When a single gas-phase pair of neutral C and Mo atoms (lowest-energy electronic solution found, vs. two non-interacting atoms) is calculated with scalar-relativistic MP2 (remark: not checked against measurements), the interaction potential at an internuclear distance of 0.4 Å is 1002.8 eV, the interaction potential at an internuclear distance of 0.45 Å is 724.9 eV, the interaction potential at an internuclear distance of 0.5 Å is 537.6 eV, the interaction potential at an internuclear distance of 0.6 Å is 309.8 eV, the interaction potential at an internuclear distance of 0.7 Å is 180.7 eV and the interaction potential at an internuclear distance of 0.8 Å is 104.7 eV.